Calculated properties

hybrid DFT (HSE06) run on quartz (O2Si) (space group P3221, no. 154), Li interstitial paired with Al at the Si position (Li_i–Al_Si), charge +1, spin 1/2, about C1 symmetry, nucleus: O with 2 Si at 1.60 to 1.64 Å, 2.52 Å from the atom with the most spin (remark: HSE06, which gave the structure, may spread the hole too far) finished: integrated p spin density inside the atomic PAW sphere = 0.083 electrons
hybrid DFT (HSE06) run on beta-Ga2O3 (space group C2/m, no. 12), Be at the Ga position (Be_Ga), charge +1, spin 1, on the Ga site with 4 O at a mean 1.84 Å, about C1 symmetry, nucleus: O with 1 Be at 1.73 Å and 2 Ga at 1.93 to 2.13 Å, 2.67 Å from the atom with the most spin (remark: a lower, rearranged state exists) finished: integrated p spin density inside the atomic PAW sphere = 0.617 electrons